Simulation summary

At the optB88-vdW//r2SCAN+rVV10 level, the reaction RuCp2 → C10H9Ru* + H* (by C-H scission, on the surface's metal atoms; RuCp2 = bis(cyclopentadienyl)ruthenium) at a full inhibitor layer of 3-hexyne (bound by hexyne → C6H9* + ½ H2; 2.8 per nm²) on bare TiN(100) (1.78 nm² cell) (remark: not checked against measurements) shows an energy of the adsorbed products relative to the separated reactants of 1.56 eV.

According to LAK, Y2Cu2In [P4/mbm] (r2SCAN structure) has a Fermi velocity averaged over the Fermi surface of 4.29 ×10⁵ m/s.

According to r2SCAN+rVV10 on rescaled rev-vdW-DF2 geometries, diffusion of subsurface H toward the Si-terminated C54-TiSi2(111) surface (axes a < b < c, the most weakly bound atom of an adsorbed layer of 10.3 H atoms/nm² (7 per cell), with the others left on the surface, from its most stable site 2.15 to 4.3 Å deep to that up to 2.15 Å deep) (remark: not checked against measurements; the clean surface is partly reconstructed; the shallow and deep sites lie at nearly one depth; the layer reconstructs the surface, and other reconstructions may be lower) has an overall energy barrier without zero-point correction of 0.11 eV.

At the scalar-relativistic r2SCAN level, a single gas-phase pair of neutral Ir and Tl atoms (lowest electronic state found, unrestricted calculation) shows a Nα − Nβ at R = 0.5 Å of 0.00, a Nα − Nβ at R = 0.6 Å of 0.00, a Nα − Nβ at R = 0.7 Å of 0.00, a Nα − Nβ at R = 0.8 Å of 0.00, a Nα − Nβ at R = 0.9 Å of 0.00 and a Nα − Nβ at R = 1 Å of 0.00.

At the rev-vdW-DF2//r2SCAN+rVV10 level, the reaction Ru(EtCp)2 → C14H17Ru* + H* (by C-H scission; Ru(EtCp)2 = bis(ethylcyclopentadienyl)ruthenium) at a full inhibitor layer of pivalic acid (bound by tBuCOOH → C5H9O2* + ½ H2; 3.8 per nm²), less one molecule per cell, on bare Ru(0001) surface (1.57 nm² surface unit cell) (remark: not checked against measurements; the inhibitors move aside, over an unknown barrier) shows an energy of the adsorbed products relative to the separated reactants of -0.14 eV.

According to RPBE, interstitial fluorine (F_i) diffusion in Ni (path: the lowest for long-range travel) (remark: a loosely converged saddle; this method missed its lab check) has a ΔP_min, lowest principal value of the transition-state elastic dipole tensor less the orientational average of the ground-state one (P > 0 for expansion) of -0.7 eV, a ΔP2 (ΔP1 ≤ ΔP2 ≤ ΔP3), principal values of the saddle-point elastic dipole minus the orientation-averaged ground-state dipole, positive = expansive of -0.6 eV and a maximum eigenvalue of the elastic dipole difference P_saddle − ⟨Pgs⟩, with ⟨ ⟩ the average over orientations (positive = expansive) of -0.5 eV.

At the r2SCAN-D4//ωB97X-D3(BJ) level, the gas-phase ion-pair formation e⁻ + TeEtF → TeF⁻ + C2H5⁺ + e⁻ (remark: not checked against measurements) shows a thermochemical threshold at 0 K of 8.27 eV.

At the detailed balance with unit sticking on RPBE//rev-vdW-DF2 level, NO adsorbed on Si-terminated NbSi2(10-12) (remark: the same calculation in rev-vdW-DF2 missed its lab check on binding energies; the surface itself rearranges; some starts fell apart, so it may be short-lived) shows a log10 of the thermal desorption rate constant k_des in s⁻¹ at 200 °C of -3.3, a log10 of the thermal desorption rate constant k_des in s⁻¹ at 300 °C of 0.2 and a log10 of the thermal desorption rate constant k_des in s⁻¹ at 400 °C of 2.7.

At the r2SCAN level, an O vacancy (charge +1; the missing O was bonded to 2 Ga; nearest metals Ga at 1.9 Å, Ga at 2.9 Å, Ga at 3.1 Å, Ga at 3.4 Å and Ga at 3.5 Å) in a-Ga2O3 (remark: not checked against measurements; a learned potential made the glass; this form is never the stable one in HSE06) shows a standard deviation of the complete electron paramagnetic resonance line shape from hyperfine coupling to indium, gallium and hydrogen nuclei of 189.8 mT, an rms width of the whole ESR spectrum from In, Ga and H hyperfine coupling with the dominant nucleus omitted of 2.2 mT and a PR_spin (fraction of cell, ≈180 atoms) of 0.015.

According to harmonic transition-state theory on rev-vdW-DF2, the reaction MoO2Cl2* + BH2* → MoO2Cl* + BH2Cl* on Mo(110) (remark: this method missed its lab check on barriers; no saddle was found on the path) has a common logarithm of the rate constant of the forward reaction in s⁻¹ per site, at 200 °C and unit coverages of 1.0, a common logarithm of the rate constant of the forward reaction in s⁻¹ per site, at 300 °C and unit coverages of 3.1, a common logarithm of the rate constant of the forward reaction in s⁻¹ per site, at 400 °C and unit coverages of 4.6 and a log₁₀(k_−1/s⁻¹), reverse step, per site with θ = 1 for each reacting adsorbate, T = 300 °C of 8.6.

At the PBE0-D3(BJ) on r2SCAN+rVV10 geometries level, the reaction Si-N + HCl → Si-Cl + H-N of one molecule with one Si-N bond in hydrogenated amorphous SiCN with 39 atomic percent hydrogen (simulated as Si36N22C28H54) (attack at Si bearing 3 N and 1 C, one 1.77 Å bond chosen as representative, leaving N attached to 3 Si with its other bonds 118° and 122° from it) (remark: barely checked against measurements; the glass is a bond-switching model; probably about 0.2 eV too low, to judge by coupled cluster on molecules; the highest of 2 saddles; the molecule is no longer intact at the start) shows an ETS − E(lowest state of the molecule beside the bond) of 0.80 eV.

According to r2SCAN, Gd,Si-codoped polar orthorhombic (Pca2_1) Hf0.5Zr0.5O2 with Gd on 6.25% and Si on 3.12% of the cation sites and compensating vacancies on 1.56% of the O sites (cell relaxed to zero stress, single Zr15Hf14Gd2SiO63 SQS, all units switched together via the tetragonal structure) (remark: not checked against measurements) has a ferroelectric switching barrier of 44.7 meV per formula unit, a ΔE between final and initial polarization states, E_final − E_initial, with dopants kept on their original sites of 35.2 meV per formula unit and a switched charge density along c divided by two (Ps) of 42.0 μC/cm².

At the binary-encounter-Bethe (BEB) theory on Hartree-Fock orbitals with an ωB97M-V threshold level, gaseous TaHCl (name: chlorohydridotantalum) (remark: not checked against measurements; Hartree-Fock's electronic state may differ from DFT's; a ground state's spin is unsure) shows a total electron-impact ionization cross section at 8 eV of 0.0326 Å², a total electron-impact ionization cross section at 10 eV of 0.407 Å², a total electron-impact ionization cross section at 12 eV of 1.00 Å², a total electron-impact ionization cross section at 15 eV of 2.46 Å², a total electron-impact ionization cross section at 20 eV of 4.82 Å² and a total electron-impact ionization cross section at 30 eV of 7.40 Å².

According to HSE06 ΔSCF on r2SCAN+rVV10 geometries, an O atom (in C5H7O2; bonded to C; accepting 2 H bonds from O) of reacted acetylacetone (enol) (split into C5H7O2 (on Hf) and H (on O)) on monoclinic HfO2(001) hydroxylated to 7.6 bridged OH groups/nm² (θ = 0.95 nm⁻²) (remark: its lab check passed, but had no case like this; other products may be lower) has an O 1s core ionization energy (relative to the vacuum level of the surface with no adsorbate, calibrated using one experimental peak) of 536.14 eV and a binding energy offset of the oxygen 1s photoemission peak from the substrate's own peak of 0.83 eV.

According to r2SCAN, an O atom (bonded to 1 In and 3 Zn; 3.84 Å from the defect) at interstitial H (charge +1; as a hydroxyl; nearest metals In at 2.5 Å, In at 2.7 Å, In at 2.7 Å, Zn at 2.8 Å and Zn at 3.0 Å) in a-InGaZnO (In:Ga:Zn = 5:1:6) (remark: not checked against measurements; a learned potential made the glass; without the cell's charged background, about 0.2 eV higher per unit of positive charge; with the core hole its sign may differ) has an O 1s BE shift (initial state only) vs. mean O BE of the defect-free film of 0.60 eV and a defect-induced initial-state shift in the O 1s binding energy of the same atom of 0.56 eV.

According to r2SCAN, face-centred cubic copper (100) with a thin melt-quenched TiN cap layer (45 atoms/nm² layer, averaged over 2 samples, 102 Å² surface cell) (remark: not checked against measurements; a learned potential made the layer; so thin a layer can crystallize, which makes the result depend on the cell) has a fraction of reflected electrons with conserved in-plane wavevector of 0.19 and a fraction of electron reflection that is interband of 0.00.

According to rev-vdW-DF2, a 2-atom Ni cluster on monolayer MoS2 (unreacted with the surface) (remark: the same calculation in r2SCAN+rVV10 missed its lab check) has an energy of the heaped or upright form less the flat-lying form of 1.96 eV.

According to r2SCAN+rVV10, a single Kr atom on a pristine freestanding hexagonal SiO2 bilayer (saddle-point configuration for penetration) has a highest harmonic vibrational frequency of the guest (sheet fixed) of 195 cm^-1 and a 2nd highest guest harmonic frequency in the rigid-sheet approximation of 194 cm^-1.

At the LDA level, Ge-substituted rutile TiO2 (2 Ge_Ti per 8-f.u. cell) (one quasi-random cell, stress-free, space group Imm2, the ideal rutile cell's axes a ≤ b, single domain at 0 K and fixed strain) (remark: the same calculation in r2SCAN+rVV10 missed its lab check; functionals disagree on whether it's polar; undoped rutile TiO2 comes out much too soft) shows an effective k value along b over ±1 MV/cm of 151, a field-induced polarization along b at 1 MV/cm of 13.26 μC/cm² and a Wst (1 MV/cm, E ∥ b) of 5.15 J/cm³.

According to LAK on r2SCAN geometries, an In atom (bonded to 6 O; 2.87 Å from the defect) at interstitial H (charge +1; as a hydroxyl; nearest metals Zn at 2.3 Å, Ga at 2.5 Å, In at 2.6 Å, Zn at 2.8 Å and In at 2.9 Å) in amorphous InGaZnO4 with a low mass density of 5.53 g cm⁻³ (remark: such values missed their lab check, which had only other elements; a learned potential made the glass) has a ¹¹⁵In NQCC (C_Q) of 222 MHz.

At the ωB97M-V//ωB97X-D3(BJ) level, the gas-phase dissociative electron attachment e⁻ + BF3(NHMe2) → BF3⁻ + HNMe2 (remark: not checked against measurements) shows a thermochemical threshold at 0 K of 1.77 eV.

At the ωB97X-D3(BJ) level, the gas-phase reaction CH3C(O)OH + SiH(NH2)3 → H2 + Si(NH2)3(OC(O)(CH3)) (second reactant: a molecular model of a hydride on nitride; surface modeled: silicon nitride) shows a singlet TS entropy relative to isolated reactants (T = 298 K, p = 1 bar) of -186.1 J/(mol K) and a ΔZPVE from the separated reactants to the singlet TS of 2.6 kJ mol⁻¹.

According to r2SCAN, an N dangling bond (backed by three Ga) with added H near the interface of SiO2 on the polar faces of GaN (N-face GaN(000-1)/SiO2, interface no. 2, 1.0 Å on the GaN side) (remark: one site in one model; this method missed its lab check) has a nitrogen-hydrogen bond length, charge state 0 of 1.026 Å, a ν̃_harm(N-H), charge state 0 of 3358 cm^-1, an anharmonic N-H stretch LVM frequency, charge state 0 of 3197 cm^-1, a harmonic N-D stretching-mode wavenumber in the 0 charge state of 2454 cm^-1 and an anharmonic N–D stretching-mode wavenumber (q = 0) of 2367 cm^-1.

According to r2SCAN-D4//ωB97X-D3(BJ), the gas-phase dissociative ionization e⁻ + PtMe(cod) → Pt(cod) + CH3⁺ + 2 e⁻ (cod: 1,5-cyclooctadiene) (remark: not checked against measurements) has a thermochemical threshold at 0 K of 12.89 eV.

At the transition-state theory on optB88-vdW//r2SCAN+rVV10 level, the reaction HfCp(OMe)3 → C8H13HfO3* + H* (by C-H scission; HfCp(OMe)3 = (cyclopentadienyl)trimethoxohafnium) at a full inhibitor layer of butanethiol (bound by BuSH → C4H9* + S* + ½ H2; 2.7 per nm²), less one molecule per cell, on bare W(110) surface (1.48 nm² slab cell, gas phase at 10 Pa) (remark: not checked against measurements; with estimated vibrations) shows a log10 k_fwd (k_fwd in s⁻¹, adsorbed reactant) at 250 °C of 8.4, a common logarithm of the rate coefficient for the reverse process (per second) at 250 °C of 1.3 and a lg of the reactive collision probability at the surface at 250 °C of -0.3.

According to r2SCAN on HSE06 geometries, the (O_i + H_i) complex in low quartz (O2Si) (charge 0, spin 1/2, about C1 symmetry, nucleus: Si with 4 O at 1.60 to 1.61 Å, 2.9 Å from the atom with the most spin) (remark: the isotropic part lacks core polarization) has an isotropic hyperfine constant a(²⁹Si) of 2.63 MHz and an anisotropic part b of the silicon-29 hyperfine interaction (where A∥ = a + 2b) of -0.55 MHz.

At the PBE0-D3(BJ)//ωB97X-D3(BJ) level, gaseous Ir(CO)2(NO) (name: dicarbonyl(nitrosyl)iridium) (remark: not checked against measurements) shows a vertical IE of 9.03 eV, an adiabatic IP of 8.57 eV, a vertical EA of 2.03 eV, an EA (adiabatic) of 2.26 eV and an anion vertical detachment energy of 2.46 eV.

At the transition-state theory on PBE0-D3(BJ) level, the gas-phase reaction SbH3 + NH3 → SbH2(NH2) + H2 (remark: not checked against measurements; the barrier from the reactants' complex may be much higher) shows a log10 of the pseudo-first-order rate coefficient (s⁻¹) at 200 °C under 100 Pa of the co-reactant of -15.6, a log10 of the pseudo-first-order rate coefficient (s⁻¹) at 300 °C under 100 Pa of the co-reactant of -12.3 and a log10 of the pseudo-first-order rate coefficient (s⁻¹) at 400 °C under 100 Pa of the co-reactant of -9.9.

According to rev-vdW-DF2, the surface species AlH(Me-amd) on aluminum/scandium-terminated Al3Sc(111) (Me-amd: N,N'-dimethylacetamidinate) (remark: this method missed its lab check) has a formation energy (reference phases: Al(s), CH4(g), NH3(g), H2(g)) of 2.36 eV.

According to HSE06 on r2SCAN geometries, an O atom (bonded to 3 In and 1 Zn; 2.84 Å from the defect) at an O vacancy holding two H (charge +2; as one H on metal and a hydroxyl; the missing O was bonded to 1 In and 2 Zn; nearest metals Zn at 1.9 Å, In at 2.2 Å, Zn at 2.4 Å, In at 3.1 Å and Zn at 3.6 Å) in a-InGaZnO (In:Ga:Zn = 2:1:3) (remark: such values missed their lab check; a learned potential made the glass) has a ¹⁷O quadrupolar coupling constant C_Q of 2.23 MHz.

According to r2SCAN+rVV10//rev-vdW-DF2, SiClI adsorbed on Si-terminated ZrSi2(021) (axes c < a < b) (remark: the same calculation in rev-vdW-DF2 missed its lab check) has an energy of formation from HCl(g), SiH4(g), HI(g) and H2(g) of -2.67 eV.

According to rev-vdW-DF2, V_Ti in free-standing monolayer TiS3 has an equilibrium charge state at midgap of 0.00 e.